Computed values

Pbcn-phase Hf0.5Zr0.5O2 with Al and Ta substituting 6.25% and 6.25% of the cations, respectively, stress-free, one quasi-random Hf14Zr14Al2Ta2O64 cell by HSE06 on r2SCAN+rVV10 geometries (remark: not checked against measurements) -> total energy relative to the ferroelectric orthorhombic phase (Pca21) -11.4 meV per formula unit
unsupported 7-cation-layer HfO2 (101) slab cleaved from the monoclinic P21/c phase, bare by HSE06 on r2SCAN+rVV10 geometries (remark: not checked against measurements; the k-mesh can miss a band edge) -> ionisation potential averaged over the two faces 7.18 eV, electron affinity E_vac − E_C (avg. of both sides) 1.60 eV, calculated E_g (counting any surface states) 5.6 eV
isolated neutral H–Rb atom pair, lowest electronic state found, head-on collision, by centre-of-mass energy by scalar-relativistic CCSD(T) (remark: not checked against measurements) -> minimum approach distance at an energy of 3000 eV 0.0918 Å
B-doped SiGe (F-43m, 7.3×10²⁰ cm⁻³, 3.12% of Ge sites substituted), ordered alloy, periodic array of neutral dopants, at the undoped r2SCAN lattice, no spin-orbit coupling by HSE06 on r2SCAN geometries (remark: this method missed its lab check) -> optical effective mass m*_opt (undoped host, rigid bands, same hole concentration) 0.323 m0, rigid-band unscreened plasma energy of the pristine host at equal hole density 1.77 eV